Calculated properties

According to r²SCAN+rVV10, a shorted capacitor of polar (Pca21) Hf0.5Zr0.5O2 (001) between Mo(110) electrodes (8 cation planes thick, ordered alloy, bcc Mo strained to fit the film, abrupt single-domain model, polarization counted from cubic fluorite, with Y in place of all the outermost cations and 1/2 O removed for each outermost cation at its top interface, polarized toward the top interface) (remark: not checked against measurements) has an out-of-plane zero-field polarization of the structure at the film center, relative to cubic fluorite of 48.6 μC/cm², an electric displacement at the centre of the film of 46.9 μC/cm², an out-of-plane strain at the film centre with respect to bulk constrained to the same in-plane lattice of 0.2 % and an average out-of-plane polar displacement of cations relative to anions in the bulk of 0.29 Å.